Computed values

Formula  Case  Method  Remark  ⁶⁷Zn C_Q [MHz]  Quadrupolar asymmetry parameter ηQ
InGaZnO4 in the amorphous phase  Zn atom (bonded to 5 O; to 4 O without the defect; 2.48 Å from the defect) at interstitial H (charge -1; as a hydroxyl; nearest metals Zn at 2.3 Å, Zn at 2.5 Å, Ga at 2.6 Å, Zn at 2.6 Å and Ga at 2.7 Å)  r²SCAN  such values missed their lab check; a learned potential made the glass; metals trap two of the electrons, and in HSE06 such forms are almost never as stable as charge +1  17.6  0.42